compound & system & method & remark & electron barrier change due to interface doping, Φ$_{Bn}$(doped) − Φ$_{Bn}$(clean) [eV] \\
\hline
Ag/Si junction, Ag(111) on Si(111), with substitutional As on the Si site at the interface & 0.65×10¹⁴/cm² & DFT-r2SCAN & an idealized interface; this method failed its lab check & -0.02 \\
bismuth replacing silicon at the interface between NiSi$_{2}$(001) and Si(001) & 0.84×10¹⁴/cm² & DFT-r2SCAN & the Fermi level reaches a band edge; an idealized interface; this method failed its lab check & -0.22 \\
S in place of As at the interface of TiN(001) on In0.5Ga0.5As(001) & 1.44×10¹⁴ per cm² & DFT-HSE06 & the Fermi level reaches a band edge; a coarse k-mesh; an idealized interface; the same calculation in r2SCAN failed its lab check on Si and Ge & 0.21 \\
Pd(001)/GaN(0001) interface with Sb on the N site & 0.71×10¹⁴/cm² & DFT-r2SCAN & an idealized interface; this method failed its lab check on Si and Ge & -0.12 \\
(001)-oriented TiSi contact on (111)-oriented silicon, with tin substituted for silicon at the interface & 1.95×10¹⁴/cm² & DFT-HSE06 & an idealized interface; the same calculation in r2SCAN failed its lab check & -0.05 \\
(010)-oriented NiGe contact on (001)-oriented germanium, with tellurium substituted for germanium at the interface & 0.78×10¹⁴/cm² & DFT-r2SCAN & the Fermi level reaches a band edge; an idealized interface; this method failed its lab check & -0.13 \\
Sn in place of Ga at the interface of Pt(001) on GaAs(001) & 1.56×10¹⁴ per cm² & DFT-r2SCAN & a lone dopant may differ; an idealized interface; this method failed its lab check on Si and Ge & 0.13 \\
substitutional W on the Ti site at the C54-TiSi$_{2}$(010)/Si(001) interface & 0.67×10¹⁴/cm² & DFT-r2SCAN & an idealized interface; this method failed its lab check & 0.02 \\
platinum replacing titanium at the interface of TiN(111) with 4H-SiC(0001) & 3.05×10¹⁴/cm² & DFT-r2SCAN & a lone dopant may differ; an idealized interface; this method failed its lab check on Si and Ge & -0.44 \\
Pt(001)/GaN(0001) interface with Se on the N site & 0.71×10¹⁴/cm² & DFT-r2SCAN & an idealized interface; this method failed its lab check on Si and Ge & -0.10 \\
O as an interstitial at the interface of ScSi(010) on Si(001) & 0.42×10¹⁴ per cm² & DFT-r2SCAN & the Fermi level reaches a band edge; an idealized interface; this method failed its lab check & 0.00 \\
silver contact on GaAs, Ag(110)/GaAs(110), with zinc on the gallium site at the interface & 2.2×10¹⁴/cm² & DFT-HSE06 & an idealized interface; the same calculation in r2SCAN failed its lab check on Si and Ge & 0.05 \\
Si in place of Ga at the interface of Au(001) on β-Ga2O3(100) & 0.71×10¹⁴ per cm² & DFT-r2SCAN & the Fermi level reaches a band edge; an idealized interface; this method failed its lab check on Si and Ge & -0.18 \\
Pd(001)/GaN(0001) interface with C on the N site & 1.42×10¹⁴/cm² & DFT-HSE06 & a coarse k-mesh; a lone dopant may differ; an idealized interface; the same calculation in r2SCAN failed its lab check on Si and Ge & -0.02 \\
gallium replacing silicon at the interface between NiSi$_{2}$(110) and Si(110) & 1.59×10¹⁴/cm² & DFT-r2SCAN & an idealized interface; this method failed its lab check & 0.01 \\
gold contact on GaAs, Au(001)/GaAs(001), with zinc on the gallium site at the interface & 1.56×10¹⁴/cm² & DFT-HSE06 & a coarse k-mesh; an idealized interface; the same calculation in r2SCAN failed its lab check on Si and Ge & 0.08 \\
CoSi$_{2}$(111) contact to Si(111) in the type-A epitaxial orientation, with antimony substituted for silicon at the interface & 1.95×10¹⁴/cm² & DFT-HSE06 & an idealized interface; the same calculation in r2SCAN failed its lab check & -0.11 \\
B substituting for Si at the type-B CoSi$_{2}$(111)/Si(111) interface & 1.95×10¹⁴/cm² & DFT-r2SCAN & another sort of site lies lower; the Fermi level reaches a band edge; a lone dopant may differ; an idealized interface; this method failed its lab check & 0.26 \\
(010)-oriented ZrSi$_{2}$ contact on (001)-oriented silicon, with indium substituted for silicon at the interface & 0.42×10¹⁴/cm² & DFT-r2SCAN & an idealized interface; this method failed its lab check & 0.02 \\
La in place of Ni at the interface of NiSi2(001) on Si(001) & 1.69×10¹⁴ per cm² & DFT-r2SCAN & another sort of site lies lower; the Fermi level reaches a band edge; a lone dopant may differ; an idealized interface; this method failed its lab check & -0.26 \\
substitutional Sc on the Ti site at the C54-TiSi$_{2}$(311)/Si(111) interface & 1.3×10¹⁴/cm² & DFT-HSE06 & an idealized interface; the same calculation in r2SCAN failed its lab check & -0.08 \\
interstitial F at the TiGe$_{2}$(010)/Ge(001) interface & 1.24×10¹⁴/cm² & DFT-HSE06 & another sort of site lies lower; an idealized interface; the same calculation in r2SCAN failed its lab check & 0.03 \\
(10$\bar{1}$1)-oriented Ti$_{5}$Si$_{3}$ contact on (001)-oriented silicon, with antimony substituted for silicon at the interface & 1.69×10¹⁴/cm² & DFT-HSE06 & an idealized interface; the same calculation in r2SCAN failed its lab check & -0.04 \\
Mo in place of Co at the interface of CoSi2(001) on Si0.5Ge0.5(001) & 1.62×10¹⁴ per cm² & DFT-HSE06 & a lone dopant may differ; an idealized interface; the same calculation in r2SCAN failed its lab check & 0.12 \\